Simulation summary

Compound & Symmetry & Case & experiment & Functional & Remark & Result \\
\hline
NdMnAsTe & Pmmn & - & - & HSE & 4f levels left out & calculated bandgap 0.56 eV \\
MnMoN$_{2}$ & R3m & - & - & r²SCAN & - & mean atomic volume 10.0 Å3/atom \\
Ni$_{4}$AlPSe$_{4}$ & P$\bar{3}$m1 & - & - & r²SCAN+rVV10 & - & heat of formation -0.54 eV per atom \\
Li$_{2}$SiO$_{3}$ (lithium metasilicate) & C2/m & - & Li2SiO3 (orthorhombic, Cmc21): formation enthalpy = -1653 kJ/mol & r²SCAN & - & heat of formation -2.66 eV per atom \\
ZrMo$_{2}$N$_{4}$ & Pbcm & - & - & r²SCAN & - & heat of formation -1.13 eV per atom \\
Cs$_{3}$Na$_{2}$SiP$_{3}$ & Cmce & - & - & LAK & - & theoretical density 3.50 g/cm^3; energy above the lowest-energy combination of other phases 1 meV per atom \\
FeCN$_{4}$H$_{7}$S & P$\bar{1}$ & - & - & r²SCAN+rVV10 & - & mean atomic volume 10.2 Å3/atom \\
Bi2Tc2O7 & Ima2 & (100) surface & - & r²SCAN & may be polar & specific surface energy 1.33 J m⁻² \\
Ba$_{3}$Sc$_{2}$N$_{4}$ & Pnna & - & - & r²SCAN & - & magnetization M 0.00 μB/atom \\
AgHf2BO6 & P-1 & - & - & r²SCAN & - & theoretical density 8.19 g/cm^3; energy above the lowest-energy combination of other phases 51 meV per atom; cohesion energy 6.79 eV per atom \\
spinel magnesium scandium selenide & - & - & - & r²SCAN & - & bulk modulus 63 GPa \\
Ca$_{11}$Fe$_{2}$O$_{14}$ & P$\bar{3}$m1 & - & - & r²SCAN+U & - & theoretical density 3.55 g/cm^3; energy above the lowest-energy combination of other phases 24 meV per atom \\